When BaCu2HfTe4 (I222, orthorhombic) is calculated with PBEsol, the directionally averaged hole effective mass (harmonic mean) is 0.408 m_0. We ran GLLB-SC on Ba2SrS3 (Immm, orthorhombic) and found that its directionally averaged hole effective mass (harmonic mean) is 0.695 m_0. We ran r²SCAN on RbCsMgBr3Cl (Imm2, orthorhombic) (remark: doubtful) and found that its directionally averaged hole effective mass (harmonic mean) is 2.308 m_0. When TlGa3O4Cl4 (Fmm2, orthorhombic) is calculated with r2SCAN+D3(BJ), the directionally averaged hole effective mass (harmonic mean) is 1.871 m_0 and the maximum phonon frequency at Γ (simulation cell) is 722.5 1/cm. When Ba2PdPtH8 (C2/m, monoclinic) is calculated with r²SCAN, the directionally averaged hole effective mass (harmonic mean) is 0.679 m_0. We ran PBEsol on KScGeBr3Cl3 (P1) (remark: doubtful) and found that its directionally averaged hole effective mass (harmonic mean) is 2.631 m_0. When AgAuSnO2 (C2/c, monoclinic) is calculated with PBEsol, the directionally averaged hole effective mass (harmonic mean) is 0.396 m_0, the modulus of rigidity (Hill average) is 17.89 GPa, the Young's modulus E in the Hill approximation is 49.14 GPa, the maximum phonon frequency at Γ (simulation cell) is 539.3 1/cm, the Hill-averaged Poisson ratio is 0.373 and the polycrystalline P-wave velocity is 3.086 km s⁻¹. We ran rev-vdW-DF2 on SrCaNBr (P2/m, monoclinic) (remark: doubtful) and found that its directionally averaged hole effective mass (harmonic mean) is 2.143 m_0. When RbCu2AgTeSe (Cm) is calculated with LDA, the directionally averaged hole effective mass (harmonic mean) is 0.408 m_0, the modulus of rigidity (Hill average) is 11.56 GPa, the Young's modulus E in the Hill approximation is 29.35 GPa, the maximum phonon frequency at Γ (simulation cell) is 324.8 1/cm, the energy of mixing ΔE_mix (reference states: RbCu3TeSe and RbAg3TeSe, both in space group P3m1) is -5.051 meV/atom and the Hill-averaged Poisson ratio is 0.269. We ran r²SCAN on ordered InP0.75Sb0.25 (I-42m, tetragonal) and found that its directionally averaged hole effective mass (harmonic mean) is 0.116 m_0. When SrThF6 (R-3) is calculated with PBEsol (remark: doubtful), the directionally averaged hole effective mass (harmonic mean) is 1.825 m_0. When CsTlInNbTe4 (I222, orthorhombic) is calculated with mBEEF (remark: doubtful), the directionally averaged hole effective mass (harmonic mean) is 0.791 m_0. When Mg6ZnS2Se5 (R3m, rhombohedral) is calculated with PBEsol, the directionally averaged hole effective mass (harmonic mean) is 0.489 m_0, the modulus of rigidity (Hill average) is 17.15 GPa, the Young's modulus E in the Hill approximation is 46.38 GPa, the elastic stiffness coefficient c11 is 80.70 GPa and the elastic stiffness coefficient c12 is 39.98 GPa. We ran r²SCAN on NaRhTe2 (R-3m) and found that its directionally averaged hole effective mass (harmonic mean) is 0.622 m_0. When Pb5SSeTe3 (R3m) is calculated with PBEsol (remark: doubtful), the directionally averaged hole effective mass (harmonic mean) is 0.106 m_0. We ran r²SCAN on In4SnO8 (C2/m, monoclinic) (remark: doubtful) and found that its directionally averaged hole effective mass (harmonic mean) is 3.711 m_0. When GdTeCl (P4/nmm) is calculated with rMS-RPBEl, the directionally averaged hole effective mass (harmonic mean) is 0.307 m_0 and the maximum spin magnetic moment on a single atom is 6.827 μB. We ran PBEsol on BaLiN (I4mm, tetragonal) and found that its directionally averaged hole effective mass (harmonic mean) is 0.700 m_0. We ran vdW-DF2 on ScNbS4 (P2/c) and found that its directionally averaged hole effective mass (harmonic mean) is 0.298 m_0. When Pb4Cd2Se5Te (P-3m1, trigonal) is calculated with LDA (remark: doubtful: the gap is so narrow that the bands may be inverted), the directionally averaged hole effective mass (harmonic mean) is 0.194 m_0. When Sr2GaPO6 (Fm-3m, cubic) is calculated with EV93 (remark: doubtful), the directionally averaged hole effective mass (harmonic mean) is 1.028 m_0. We ran PBEsol on Ba2MgCaSe4 (P2/m, monoclinic) and found that its directionally averaged hole effective mass (harmonic mean) is 0.378 m_0, its modulus of rigidity (Hill average) is 24.66 GPa, its Young's modulus E in the Hill approximation is 62.99 GPa, its Hill-averaged Poisson ratio is 0.277 and its polycrystalline P-wave velocity is 4.098 km s⁻¹. When Na2GaF5 (P4/mmm) is calculated with HISS (remark: doubtful), the directionally averaged hole effective mass (harmonic mean) is 2.953 m_0. When In2C3N6 (R32, rhombohedral) is calculated with r²SCAN, the directionally averaged hole effective mass (harmonic mean) is 1.460 m_0 and the maximum phonon frequency at Γ (simulation cell) is 2108 1/cm.